Simulation summary

Task: estimate the r2SCAN result for tetragonal MnPd3Zn2 (P4/mmm).
Answer: average net Bader charge per Mn atom 0.81 e, average net Bader charge per Pd atom -0.58 e and average net Bader charge per Zn atom 0.46 e

Task: estimate the r2SCAN+rVV10 result for monoclinic Cs3Sc2ThTe6 (C2/m).
Answer: average net Bader charge per Cs atom 0.73 e, average net Bader charge per Sc atom 1.67 e, average net Bader charge per Th atom 2.00 e and average net Bader charge per Te atom -1.26 e

Q: What does r2SCAN give for orthorhombic Sc3RhAg2 (Cmmm)?
A: The average net Bader charge per Sc atom is 1.55 e, the average net Bader charge per Rh atom is -1.95 e and the average net Bader charge per Ag atom is -1.36 e.

Task: estimate the r2SCAN result for orthorhombic Zr3Pd2Zn4 (Cccm).
Answer: average net Bader charge per Zr atom 1.25 e, average net Bader charge per Pd atom -1.10 e and average net Bader charge per Zn atom -0.39 e

Task: estimate the r2SCAN result for monoclinic NiMn2N2 (C2/m).
Answer: average net Bader charge per Ni atom 0.51 e, average net Bader charge per Mn atom 1.17 e and average net Bader charge per N atom -1.43 e

Q: What does r2SCAN give for Ba2AuIn3 (Cm)?
A: The average net Bader charge per Ba atom is 1.21 e, the average net Bader charge per Au atom is -1.15 e and the average net Bader charge per In atom is -0.42 e.

Task: estimate the r2SCAN result for La3Ta2As2N4 (I4/mmm).
Answer: average net Bader charge per La atom 1.79 e, average net Bader charge per Ta atom 2.04 e, average net Bader charge per As atom -1.31 e and average net Bader charge per N atom -1.71 e

Task: estimate the r2SCAN result for Ba2AgZn (Amm2).
Answer: average net Bader charge per Ba atom 1.04 e, average net Bader charge per Ag atom -1.18 e and average net Bader charge per Zn atom -0.89 e

Q: What does r2SCAN+U give for tetragonal MnInWO6 (P4_2nm)?
A: The average net Bader charge per Mn atom is 1.90 e, the average net Bader charge per In atom is 2.05 e, the average net Bader charge per W atom is 3.23 e and the average net Bader charge per O atom is -1.20 e.

Q: What does r2SCAN give for orthorhombic SrZnO2 (Pnma)?
A: The average net Bader charge per Sr atom is 1.58 e, the average net Bader charge per Zn atom is 1.21 e and the average net Bader charge per O atom is -1.39 e.

Q: What does r2SCAN+rVV10 give for C14H14Br4O5 (P-1)?
A: The average net Bader charge per C atom is 0.15 e, the average net Bader charge per H atom is 0.31 e, the average net Bader charge per O atom is -1.22 e and the average net Bader charge per Br atom is -0.09 e.

Q: What does r2SCAN+rVV10 give for triclinic C20H20Br4I2N4 (P-1)?
A: The average net Bader charge per C atom is 0.20 e, the average net Bader charge per H atom is 0.05 e, the average net Bader charge per N atom is -1.31 e, the average net Bader charge per I atom is 0.28 e and the average net Bader charge per Br atom is -0.04 e.

Task: estimate the r2SCAN+rVV10 result for orthorhombic SnBi3 (Pmmn).
Answer: average net Bader charge per Sn atom 0.13 e and average net Bader charge per Bi atom -0.04 e

Task: estimate the r2SCAN+rVV10 result for rhombohedral RbCuCl2 (R-3m).
Answer: average net Bader charge per Rb atom 0.87 e, average net Bader charge per Cu atom 0.53 e and average net Bader charge per Cl atom -0.70 e

Q: What does r2SCAN+U give for monoclinic BaFe(PO4)2 (C2/m)?
A: The average net Bader charge per Ba atom is 1.72 e, the average net Bader charge per Fe atom is 2.09 e, the average net Bader charge per P atom is 3.88 e and the average net Bader charge per O atom is -1.45 e.

Q: What does r2SCAN give for hexagonal Mg14FeBi (P-6m2)?
A: The average net Bader charge per Fe atom is -3.73 e and the average net Bader charge per Bi atom is -2.57 e.